Crystal & Space group & System & Method & Remark & E_C − E_D for the F donor [eV] & Depth of the deepest energy level introduced by fluorine [eV] \\
\hline
Ca3GeO & Pnma & point defect F_O & a hydrogen-like model (on r2SCAN's band mass) & a hydrogen-like estimate & 0.00 & 0.00 \\